crystal, space group, method, remark, result
Y3AlN, Pm-3m, r2SCAN, -, interband ε2 (0.5 eV) 0.00; interband ε2 (0.75 eV) 0.00; interband ε2 (1 eV) 0.29; interband ε2 (1.25 eV) 8.2; interband ε2 (1.5 eV) 16; interband ε2 (2 eV) 25
HoScO2Se, P21/m, r2SCAN, -, "electrons per atom (filled shells, Ho 5d) 1.4; band centre from the valence band top (filled shells, Ho 5d) -3.63 eV; electrons per atom (filled shells, Sc 3d) 1.3; band centre from the valence band top (filled shells, Sc 3d) -3.60 eV; electrons per atom (filled shells, O 2p) 4.9; band centre from the valence band top (filled shells, O 2p) -3.67 eV"
Sr-Ni-Pt-Ga compound Sr2NiPt3Ga4, P-4m2, r2SCAN, -, quadrupole coupling size (Ni) 7.43 MHz; highest NQR line (Ni) 3.72 MHz
Sr-Rh-Zn-Ga compound SrRhZnGa, R3m, r2SCAN, -, interband ε2 (3 eV) 5.9; interband ε2 (5 eV) 4.5
Cu5(NH3)4(CN)6, P21/c, r²SCAN+rVV10, -, electron mass (along b) 33 m_e
C14H6Cl2F4N6, P2_1/c, r²SCAN+rVV10 shifted to the HSE06 gap, -, refractive index at 589 nm (along b) 1.94; refractive index at 589 nm (at 6° from a) 1.94; refractive index at 589 nm (nearly perpendicular to the ab plane) 2.99
Ca-Pt-Zn compound CaPt2Zn3, Cmcm, r2SCAN, -, states at the Fermi level per eV per atom of its element (Ca 3d) 0.34; states at the Fermi level per eV per atom of its element (Pt 5d) 0.15; states at the Fermi level per eV per atom of its element (Zn 3d) 0.008
Ca2InSnN, P4/mmm, r2SCAN, -, reflectance (450 nm) 52 %; reflectance (550 nm) 59 %; reflectance (633 nm) 56 %; reflectance (650 nm) 56 %
CoIr2Te6 (cobalt iridium telluride), C2/m, r2SCAN, -, states at the Fermi level 0.26 per eV per atom
Ni-Pt-Ga compound Ni2Pt5Ga, Pbam, r2SCAN, -, net moment 0.00 μB/atom
bismuth trioxide, Fdd2, r²SCAN shifted to the HSE06 gap, -, onset of direct absorption at 1 per μm 3.46 eV; calculated onset above band gap 0.53 eV; onset of direct absorption at 10 per μm 3.60 eV; direct absorption at 589 nm 0.00 per μm; efficiency of an ideal solar cell 0.5 μm thick by direct absorption 1.2 %
CmSCl, P2_1/c, r²SCAN+rVV10, -, elastic constant (C46) -1.7 GPa
GaPoCl, Pnnm, r²SCAN+rVV10, -, electron mass within layers 0.18 m_e; electron density of states mass 0.25 m_e; effective density of conduction states at 300 K 3.1e+18 per cm³; distance to the next conduction band 0.23 eV; hole mass 0.36 m_e; hole mass within layers 0.26 m_e
Mg2InVN4 (magnesium indium vanadium nitride), Pmn2_1, r2SCAN, -, quadrupole coupling size (In) 64.1 MHz; highest NQR line (In) 9.92 MHz; field gradient Vzz (V) 1.50 ×10²¹ V/m²; field gradient's asymmetry (V) 0.32; quadrupole coupling size (V) 1.89 MHz; highest NQR line (V) 0.400 MHz
TiCsAt3, P6_3/mmc, r²SCAN+rVV10, -, electron mass (in the ab plane) 2.1 m_e; electron mass (along c) 17 m_e
Ca2Pt3Si5 (calcium platinum silicide), Ibam, r2SCAN, -, width of hyperbolic range 0.00 eV; mean interband ε2 from 800 to 2500 nm 37
Y-Au compound YAu5, F-43m, r2SCAN, -, reflectance (450 nm) 60 %; reflectance (550 nm) 56 %; reflectance (633 nm) 55 %; reflectance (650 nm) 56 %
CaMgAg2, P4/mmm, r2SCAN, -, interband ε2 (3 eV) 2.9; interband ε2 (5 eV) 2.7
BiSc5Se4 (bismuth scandium selenide), Immm, HSE06, -, calculated band gap 0.00 eV
MgP8N14, Cmcm, r2SCAN, -, field gradient Vzz (Mg) 2.07 ×10²¹ V/m²; field gradient's asymmetry (Mg) 0.07; quadrupole coupling size (Mg) 9.97 MHz; highest NQR line (Mg) 2.99 MHz
Zr-Ni-Zn compound Zr6NiZn2, P-62m, r2SCAN, -, unscreened plasma energy of free electrons 3.26 eV; least unscreened plasma energy over polarisations 2.15 eV; lowest plasmon 15.92 eV; sunlight absorbed by an opaque piece 40 %; daylight through a 10 nm film 19 %; width of hyperbolic range 0.00 eV
CuFeV2O7 (copper iron vanadium oxide), C2, r²SCAN+U shifted to the HSE06 gap, -, calculated onset above band gap 0.02 eV; onset of direct absorption at 10 per μm 1.43 eV; direct absorption at 589 nm 15 per μm; efficiency of an ideal solar cell 0.5 μm thick by direct absorption 33.0 %
InI2Br, P-1, r²SCAN+rVV10 shifted to the HSE06 gap, -, calculated onset above band gap 0.29 eV; onset of direct absorption at 10 per μm 3.17 eV; direct absorption at 589 nm 0.00 per μm; efficiency of an ideal solar cell 0.5 μm thick by direct absorption 5.1 %
L21 GaTaFe2, -, r2SCAN, -, plasma frequency 2.88 eV; rms Fermi velocity 3.27 ×10⁵ m/s; resistivity times mean free path 20.8 ×10⁻¹⁶ Ω m²
Rb2Au2ZrTe4 (rubidium gold zirconium telluride), C222, HSE06, -, calculated least direct gap 1.98 eV; calculated band gap with spin-orbit coupling 1.79 eV; calculated least direct gap with spin-orbit coupling 1.97 eV
Hf5P6 (hafnium phosphide), C2/m, r2SCAN, -, interband ε2 (0.5 eV) 19; interband ε2 (0.75 eV) 12; interband ε2 (1 eV) 10; interband ε2 (1.25 eV) 9.2; interband ε2 (1.5 eV) 12; interband ε2 (2 eV) 10
LiPbF3 (lithium lead fluoride), R3c, r²SCAN shifted to the HSE06 gap, -, onset of direct absorption at 1 per μm 5.67 eV; calculated onset above band gap 0.00 eV; onset of direct absorption at 10 per μm 5.81 eV; direct absorption at 589 nm 0.00 per μm; efficiency of an ideal solar cell 0.5 μm thick by direct absorption 0.0 %
LaTmS3 (lanthanum thulium sulfide), Pnma, r2SCAN, 4f levels left out, energy above hull 0.0 meV/atom; density 5.72 g/cm³
Y-Pd-Al compound YPd2Al4, Pnma, r2SCAN, -, permittivity at 633 nm (ε1) -3.9; permittivity at 633 nm (ε2) 14
beta-cobalt tetraborate, -, r²SCAN+U shifted to the HSE06 gap, -, onset of direct absorption at 1 per μm 5.31 eV; calculated onset above band gap 0.19 eV; onset of direct absorption at 10 per μm 6.32 eV; direct absorption at 589 nm 0.00 per μm; efficiency of an ideal solar cell 0.5 μm thick by direct absorption 0.0 %
NiSnSe4 (nickel tin selenide), C2/m, r²SCAN+rVV10, -, nearest neighbours (Ni–Se) 2.43 Å; nearest neighbours (Sn–Se) 2.67 Å
RuGaSbO6, P4_2nm, r2SCAN, -, mean electron mass 4.00 m_e